| compound | symmetry | method | result |
|---|---|---|---|
| Lu2(CN2)3 (lutetium carbodiimide) | R32, No. 155 | r2SCAN | G-modulus 28.5 GPa; modulus of elasticity 77.4 GPa; Poisson's ratio (μ) 0.36; ρ 4.68 g/cm³; bulk modulus B 73.4 GPa; universal anisotropy index A^U 2.1 |
| Ag3ZnGa2 | Pmmn | r2SCAN | absolute value of the nuclear quadrupole coupling constant of gallium 17.5 MHz; highest Ga NQR frequency 8.93 MHz |
| CsNdNb2O7 | Pmc21 | r2SCAN | E_form -3.08 eV/atom |
| Al2 Cu5 Pt1 | Pbam, No. 55 | r2SCAN | D(EF) 0.32 per eV per atom |